Calculated properties

PBEsol predicts that V6Zn2N (P4/mmm) (on the lattice of Ni6Zn2N) has a DOS near EF (about ±0.2 eV) of 0.740 states/eV per atom.

SCAN gives Nb2CoNi2Si4 (P3m1) a DOS near EF (about ±0.2 eV) of 0.553 states/eV per atom.

PBEsol predicts that Ni3Ru (Pm-3m) has a DOS near EF (about ±0.2 eV) of 1.768 states/eV per atom, a Hill shear modulus of 109.2 GPa, an E_VRH of 287.2 GPa, a single-crystal elastic constant C11 of 347.6 GPa, a single-crystal elastic constant C12 of 214.6 GPa and a single-crystal elastic constant C44 of 152.3 GPa.

LDA predicts that rock-salt AsIn (at 2 GPa) has a DOS near EF (about ±0.2 eV) of 0.523 states/eV per atom and a mean carrier speed at the Fermi energy of 9.035 10⁵ m/s.

HSE06 gives Co3NiPt (R3m) (+1.5% uniaxial strain along [010], other dimensions held) (remark: doubtful: the cell isn't fully relaxed) a DOS near EF (about ±0.2 eV) of 0.402 states/eV per atom, a spin polarization near EF of -38.17 %, a maximum atom-resolved spin moment of 2.320 μ_B, a strain-induced change in total energy of -1.701 meV atom⁻¹ and a uniaxial stress (tension positive) of -0.293 GPa.

r2SCAN+D3(BJ) gives Au4CaIn2 (I4/mmm) a DOS near EF (about ±0.2 eV) of 0.269 states/eV per atom.

HSE06 gives Ag8Ni (I4/mmm) (-1.5% biaxial strain in the (001) plane) a DOS near EF (about ±0.2 eV) of 0.254 states/eV per atom, a strain-induced change in total energy of 1.645 meV atom⁻¹ and a direction-averaged in-plane stress σip (positive for tension) of -0.575 GPa.

r2SCAN gives Ir5Ni (Cmmm) (-1% biaxial strain in the (001) plane) a DOS near EF (about ±0.2 eV) of 1.252 states/eV per atom, a strain-induced change in total energy of 4.881 meV atom⁻¹ and a direction-averaged in-plane stress σip (positive for tension) of -5.651 GPa.

rSCAN predicts that Ni2Ge (P63/mmc) (-1.6% uniaxial strain along [11-20]) has a DOS near EF (about ±0.2 eV) of 0.580 states/eV per atom.

PBEsol predicts that Ni3S (C2/m) has a DOS near EF (about ±0.2 eV) of 0.949 states/eV per atom.

OFR2 gives Mg3La3Pt2Li (P-62m) a DOS near EF (about ±0.2 eV) of 0.744 states/eV per atom.

rev-vdW-DF2 gives Sn2TaTe6 (C2/m) a DOS near EF (about ±0.2 eV) of 0.514 states/eV per atom.